DFT results

Si(111) with a single chlorine atom chemisorbed on each first-layer silicon atom, etch step (*Si)3SiCl + MeOH(g) → (*Si)3Si(OCH3) + HCl(g) (MeOH replacing Cl), in-plane cell area of 1.15 nm²
functional: r2SCAN+rVV10
remark: not checked against measurements
E_ads of the reactant (negative if bound): -0.22 eV
net energy change from isolated reactants to isolated products: 0.04 eV
reaction energy ΔEr (free reactants to adsorbed products, desorption excluded): -0.13 eV
desorption energy of the gas-phase product: 0.17 eV

hydroxylated α-quartz SiO₂(0001) (9.7 geminal silanols/nm²), etch step (*O)SiF3 + MeOH(g) → *OH + SiF3(OCH3)(g) (MeOH breaking the last Si-O back bond; once the site has reacted with 1 HF), in-plane cell area of 1.44 nm²
functional: RPBE//r2SCAN+rVV10
remark: not checked against measurements
E_ads of the reactant (negative if bound): 0.38 eV
net energy change from isolated reactants to isolated products: -0.51 eV
reaction energy E_rxn (separated reactants to separated products, best of the sites sampled): -0.71 eV
reaction energy ΔEr (free reactants to adsorbed products, desorption excluded): 0.17 eV